DFT results

magnesium mercury zinc selenide MgHg2ZnSe4 in No. 121 by r2SCAN -> formation energy per atom -0.7 eV atom⁻¹
neodymium zirconium oxide Nd2Zr3O9 in No. 2 by r2SCAN (remark: without LO-TO splitting) -> highest Γ-point phonon frequency 776 cm⁻¹